Calculated properties

Within detailed balance with unit sticking on RPBE//rev-vdW-DF2, Mo(110) with adsorbed AlH₂I (remark: the same calculation in rev-vdW-DF2 missed its lab check on binding energies; a bond is so stretched that an adsorbate may be little more than its pieces) is found to have a log10 of the desorption rate constant in s⁻¹ at 200 °C of -12.6, a log10 of the desorption rate constant in s⁻¹ at 300 °C of -7.6 and a log10 of the desorption rate constant in s⁻¹ at 400 °C of -4.0.